Simulation summary

Crystal  Case  Functional  Remark  ¹⁷O quadrupole coupling constant (C_Q) [MHz]  Electric field gradient asymmetry parameter
amorphous InGaZnO4 (cooled at 270 K/ps)  O atom (bonded to 1 In, 1 Ga and 2 Zn; to 2 In and 2 Zn without the defect; 3.44 Å from the defect) at interstitial H (charge +1; as a hydroxyl; nearest metals Zn at 2.3 Å, In at 2.6 Å, Ga at 2.6 Å, Zn at 2.7 Å and In at 3.0 Å)  r2SCAN  such values missed their lab check; a learned potential made the glass  -1.83  0.71